Computed values

## gaseous Hf(MeCp)2Me, name: methylbis(methylcyclopentadienyl)hafnium
ωB97M-V//ωB97X-D3(BJ) results
remark: not checked against measurements
ionization energy without geometry relaxation: 5.44 eV
AIE: 5.41 eV
adiabatic electron affinity E_ea: 0.13 eV
vertical electron detachment energy of the anion: 0.20 eV

## gaseous TaClBr3, name: tribromochlorotantalum
CCSD(T)//ωB97X-D3(BJ) results
remark: not checked against measurements
ionization energy without geometry relaxation: 7.18 eV
AIE: 6.94 eV
vertical electron affinity (VEA): 1.73 eV
adiabatic electron affinity E_ea: 2.05 eV
vertical electron detachment energy of the anion: 2.32 eV

## gaseous SiMe2(vinyl), name: dimethyl(vinyl)silicon
CCSD(T)//ωB97X-D3(BJ) results
remark: not checked against measurements
ionization energy without geometry relaxation: 7.09 eV
AIE: 6.18 eV
vertical electron affinity (VEA): 0.51 eV
adiabatic electron affinity E_ea: 1.06 eV
vertical electron detachment energy of the anion: 1.55 eV

## gaseous SiCl2(OMe), name: dichloro(methoxo)silicon
ωB97M-V//ωB97X-D3(BJ) results
remark: not checked against measurements
ionization energy without geometry relaxation: 8.51 eV
AIE: 7.14 eV
vertical electron affinity (VEA): 1.48 eV
adiabatic electron affinity E_ea: 2.68 eV
vertical electron detachment energy of the anion: 3.56 eV

## gaseous TeMe(SMe), name: (methanethiolato)(methyl)tellurium
CCSD(T)//ωB97X-D3(BJ) results
remark: not checked against measurements
ionization energy without geometry relaxation: 8.15 eV
AIE: 7.70 eV
adiabatic electron affinity E_ea: 0.59 eV
vertical electron detachment energy of the anion: 1.40 eV

## gaseous TiCl(OMe)2, name: chlorodimethoxotitanium
r2SCAN-D4//ωB97X-D3(BJ) results
remark: not checked against measurements
ionization energy without geometry relaxation: 7.31 eV
AIE: 7.09 eV
vertical electron affinity (VEA): 0.25 eV

## gaseous Ta(SiH3)Cl4, name: tetrachloro(silyl)tantalum
ωB97M-V//ωB97X-D3(BJ) results
remark: not checked against measurements
ionization energy without geometry relaxation: 9.61 eV
AIE (cation rearranges): 7.87 eV
vertical electron affinity (VEA): 2.05 eV
adiabatic electron affinity E_ea: 2.50 eV
vertical electron detachment energy of the anion: 2.93 eV

## gaseous Mo(CO)4(NMe3), name: tetracarbonyl(trimethylamine)molybdenum
PBE0-D3(BJ)//ωB97X-D3(BJ) results
remark: not checked against measurements
ionization energy without geometry relaxation: 7.47 eV
AIE (cation rearranges): 7.16 eV
vertical electron affinity (VEA): 0.85 eV
adiabatic electron affinity E_ea: 1.14 eV
vertical electron detachment energy of the anion: 1.46 eV